With TASK on r²SCAN+rVV10 geometries, we obtain for a shorted capacitor of polar (Pca21) Hf0.5Zr0.5O2 (001) between W(110) electrodes (8 cation planes thick, ordered alloy, bcc W strained to fit the film, abrupt single-domain model, polarization counted from cubic fluorite, with 1/2 H added for each outermost cation at its top interface, at the top electrode) (remark: the same calculation in r2SCAN+rVV10 missed its lab check; includes any change in the interface's bonding) a Δφ_Bn on switching P from pointing toward the electrode to pointing away from it of 0.07 eV.

Calculations on the aqueous reaction H2O2 + H10Si5 (SMILES [SiH2]1[SiH2][SiH2][SiH2][SiH2]1) → H2O + H10OSi5 (SMILES O1[SiH2][SiH2][SiH2][SiH2][SiH2]1) (undissociated molecules at 1 mol/L in pure water, no explicit solvent) with DLPNO-CCSD(T)/CBS//B3LYP-D4 plus ωB97M-V/SMD solvation (remark: checked against only a few measurements) yield a free-energy change ΔG from reactants to products at 25 °C of -494.4 kJ/mol.

With hybrid DFT (HSE06), we obtain for Au migration by the interstitial mechanism in beta-Si3N4 (space group P63/m) (path: the lowest for long-range travel along one line, charge -1) (remark: not checked against measurements) a migration energy of 0.17 eV, a migration volume (positive if pressure raises the barrier) of -0.2 Å^3, a dE_m/dε for in-plane biaxial strain, (001) plane (ε > 0 in tension) of -8 meV/% and a strain derivative of the migration barrier for uniaxial stress along [100] (tensile strain positive) of -2 meV/%.

Calculations on a Ga atom (bonded to 1 N at 1.89 Å and 4 O at 1.91 to 2.15 Å; bonded to the added N; 1.0 Å into the amorphous InGaZnO4 from the interface) at an O vacancy with added N (charge -1; 0.1 Å into the amorphous InGaZnO4 from the interface) in a stack of bilayer of a-Al₂O₃ on top of a-InGaZnO₄ with PBEsol ΔSCF on HSE06 geometries (remark: atoms' shifts narrowly missed their lab check; one small model of the interface; includes a wider rearrangement of the stack) yield a Ga 2p core-level shift (CLS) referenced to the same atom in the defect-free cell of -0.54 eV, an initial-state part of the defect-induced Ga 2p BE shift (same atom, with vs. without the defect) of -0.34 eV and a final-state contribution to the Ga 2p core-level shift relative to the same atom without the defect of -0.20 eV.

With rev-vdW-DF2, we obtain for ring-C6 adsorbed on Rh(111) (ring-C6: a ring of bare carbon atoms) a nearest-neighbour C_ads–Rh_surf distance of 2.01 Å and a max. C-C bond length (adsorbate) of 1.45 Å.

Calculations on Auᵢ in monoclinic hafnium oxide (space group P2₁/c) (net spin 1 μB at charge 0 and 0 μB at charge -1) with DD-r²SCAN (remark: one charge is never the lowest (negative U); such values missed their lab check) yield a vertical photoluminescence energy for electron capture at charge 0 of 1.31 eV and a vertical photoionization energy for electron emission from charge state -1 of 4.21 eV.

Calculations on wurtzite AlN doped with Zn on 18.8% of cation sites and charge-compensated by vacancies on 6.25% of the N sites (stress-free, one quasi-random Al39Zn9N45 cell, lowest unconstrained path found for polarization reversal in 48 formula units) with r²SCAN+rVV10 yield a volume per cation site at the transition state of 22.08 Å^3, a c/a ratio in the transition-state geometry of 1.623 and a theoretical band gap E_g (at the transition state) of 1.51 eV.

Calculations on single Sb atom on suspended single-layer 1H-MoS₂ with one V_S in the top face (at the transition state for passing through) with r²SCAN+rVV10 yield a signed height from the midplane of the layer, positive above of -1.43 Å, a Bader charge on the Sb atom of 0.48 e, a Sb magnetic moment (Hirshfeld) of 0.18 μ_B, a total spin magnetic moment of 1 μ_B, a shortest Sb-S distance of 2.29 Å and a shortest Sb-Mo distance of 2.60 Å.

Calculations on the reaction Si-O + HF → Si-F + H-O of one molecule with one Si-O bond in a-SiO₂ with OH:Si = 1:6 (Si₃₆O₇₅H₆ cell) (at one 1.61 Å bond picked as typical, with the attacked Si bonded to 4 O, and the leaving O to 2 Si at an angle of 156° to the bond, with the molecule beside it, before it reacts) with r²SCAN+rVV10 (remark: the glass is a bond-switching model) yield a Bader effective charge of the Si being attacked of 3.27 e, an AIM charge on the departing oxygen atom of -1.62 e, a Bader charge of the fluorine from the molecule of -0.80 e and a net atomic charge of the transferred H from Bader analysis of 0.77 e.

Calculations on He/h-BN (one atom on a free-standing monolayer with a single N vacancy) (the relaxed defect's two sides differ, and one is called the upper, at the transition state for passing through) with r²SCAN+rVV10 yield a height above the sheet's mid-plane of -0.20 Å, an off-center distance from the middle of the defect, parallel to the surface of 0.76 Å, a He Bader charge of -0.10 e, a minimum He(guest)–B(sheet) distance of 1.32 Å, a pore expansion ⟨Δr_∥⟩ (mean in-plane displacement of the nearest atoms, positive away from the guest) of 0.38 Å and a maximum atomic displacement in the sheet of 0.92 Å.

With B3LYP-D4/C-PCM, we obtain for the first intermediate in the aqueous cleavage of the Ge-H bond of GeH(GeH3)(OH)-H (a cluster model of germanium) by F⁻ (3 further explicit waters, etchant at 1 mol/L, associative path; at this point: adduct) a r(Ge–H_leaving) of 1.544 Å, a length of the new Ge-F bond of 2.069 Å and an angle between the newly bound group and the leaving group at the reaction center of 87 degrees.

Calculations on C solute atom at an N lattice site near the I1 SF on (0001) of InN (indium nitride) (space group P6₃mc) (charge -1) with PBEsol on r²SCAN geometries (remark: not checked against measurements) yield a dopant segregation energy at the site closest to the fault plane, taken from the side of the polar fault with the lower dopant energy, negative values meaning segregation is favored of -0.009 eV.

Calculations on gaseous NiH2 (name: nickel dihydride) with ωB97M-V//ωB97X-D3(BJ) (remark: a ground state's spin is unsure; spin-contaminated) yield a proportion of H 1s character in the vertically ionised molecular orbital of 86 %, a proportion of Ni 3d character in the vertically ionised molecular orbital of 9 %, a share of the vertical-ionization hole orbital not accounted for by the isolated atoms' occupied shells of 5 % and a root-mean-square orbital radius r_rms of the electron removed by vertical ionization of 1.7 Å.

With a collision-limit estimate on CCSD(T)//PBE0-D3(BJ), we obtain for the gas-phase reaction LaCp2(SiH3) → LaCp2 + SiH3 (remark: not checked against measurements; a large T1 diagnostic) a log10(k∞,max/s⁻¹) at 200 °C of -11.8, a log10(k∞,max/s⁻¹) at 300 °C of -6.8 and a log10(k∞,max/s⁻¹) at 400 °C of -3.2.

Calculations on an O atom (bonded to 1 In and 2 Zn; 3.68 Å from the defect) at interstitial H (charge -1; as a hydroxyl; nearest metals Zn at 2.5 Å, In at 2.6 Å, In at 2.7 Å, Zn at 2.8 Å and In at 2.8 Å) in amorphous In-Zn-O with In:Zn = 1:1 with DFT (r2SCAN) (remark: such values missed their lab check; a learned potential made the glass; it may ionize in a larger cell; metals trap two of the electrons, and in HSE06 such forms are almost never as stable as charge +1; includes a lasting rearrangement of the glass) yield a ¹⁷O QCC (C_Q) of 4.12 MHz and a η (EFG) of 0.60.

With DFT (r2SCAN), we obtain for fluorine substituting for oxygen in amorphous gallium zinc oxide with Ga:Zn = 5:1 (at an O site originally bonded to Ga at 1.81 Å, Ga at 1.87 Å, Ga at 1.96 Å) (remark: a learned potential made the glass; not checked against measurements; one site in one model) a reaction energy for filling the oxygen vacancy with ½F₂ (charge state 0 → +1, Fermi level at the CBM, negative if favorable) of -3.97 eV and a reaction energy for filling the oxygen vacancy with ½F₂ (charge state +2 → +1, Fermi level at the CBM, negative if favorable) of -5.13 eV.